DFT results

| formula | symmetry | system | method | remark | substitution energy [eV] |
|---|---|---|---|---|---|
| Ga<sub>4</sub>NPAs<sub>2</sub> | Pmm2 | point defect Sb<sub>P</sub>, site fraction 1/4 | OFR2 | doubtful: it includes the strain energy of another functional's geometry | 0.81 |
| Mo<sub>5</sub>CrC<sub>6</sub> | Imm2 | point defect S<sub>C</sub> (next to 1 Cr and 5 Mo), site fraction 1/12 | PET-MAD-S 1.6 (machine-learned potential) | - | 0.01 |
| Y<sub>5</sub>As<sub>3</sub> | P-31m | point defect Si<sub>As</sub>, site fraction 1/18 | vdW-DF3-opt1 | doubtful: it includes the strain energy of another functional's geometry | 1.09 |
| Cd2Hg3S3Se2 | Imm2 | Sb substituting for Se (site 2 of 2), 1 in 6 | HSE06 | - | 2.18 |